Simulation summary

When ScHfGa4 (F-43m) is calculated with HSE, the N(E) within ~0.2 eV of E$_F$ is 0.279 states/eV per atom.
We ran GGA-PBEsol on NiTiSb2O8 (Cmmm) and found that its computed band gap is 0.5 eV.
We ran GGA-PBEsol on Ti$_2$S (P6$_3$/mmc, #194) (on the lattice of Hf2S) and found that its N(E) within ~0.2 eV of E$_F$ is 0.947 states/eV per atom.
We ran HSE on LaY$_3$Ge$_2$Mo$_2$O$_{16}$ (C2, #5) and found that its computed smallest direct gap is 3.736 eV.
When CaTlInPbCl$_6$ (R3, #146) is calculated with r²SCAN, the m$_e$* is 1.21 mₑ.
We ran GGA-PBEsol on KTcCl6 (R-3m) (+1.12% shear strain between [1-100] and [11-20]) and found that its computed band gap is 0.0 eV.
When BaIn (Cmcm, #63) is calculated with PET-OMat-S (machine-learned potential) (remark: doubtful: it relaxed to a cell whose proportions differ from the given one's by over 8%), the mean atomic volume is 42 A^3/atom.
We ran r²SCAN on Cr2B (I4/mcm) (+2% biaxial strain in the (001) plane) and found that its (001) out-of-plane strain is -1.515 %.
We ran GGA-PBEsol on PdNiGe (P4/nmm, #129) and found that its N(E) within ~0.2 eV of E$_F$ is 0.167 states/eV per atom.
We ran PET-OMat-S (machine-learned potential) on Mn$_{13}$Co$_2$ (C2/m, #12) and found that its lowest ω$_{opt}$(Γ) (< 0 if imaginary) is 121.3 1/cm.
When Ag$_2$Te$_2$O$_7$ (Imma, #74) is calculated with r²SCAN, the mean atomic volume is 13 A^3/atom.
When Fe$_6$Pt$_5$Ni (Immm, #71) is calculated with SevenNet-0 (machine-learned potential), the G$_{VRH}$ is 41.73 GPa, the E$_{VRH}$ is 113.2 GPa, the Poisson's ratio from the Hill-averaged bulk and shear moduli is 0.356, the longitudinal sound velocity v$_l$ (polycrystalline) is 3.648 km s⁻¹, the S-wave velocity of the polycrystalline material is 1.723 km s⁻¹ and the Debye temperature from elastic constants is 242.6 K.